Computed values

amorphous InGaZnO4 (cooled at 270 K/ps), O atom (neighbours Ga at 1.84 Å (which has 4 O), Zn at 1.99 Å (4 O), Zn at 2.04 Å (4 O); 1.84 Å from the defect) at an O vacancy holding one H (charge +1; as H on metal; the missing O was bonded to 1 In and 2 Zn; nearest metals Zn at 1.8 Å, In at 2.2 Å, Zn at 2.3 Å, In at 2.8 Å and Ga at 3.1 Å) / r2SCAN ΔSCF (remark: not checked against measurements; a learned potential made the glass; includes a lasting rearrangement of the glass; without the cell's charged background, about 0.2 eV higher per unit of positive charge) / ΔBE(O 1s) relative to the O mean in the defect-free film: 0.03 eV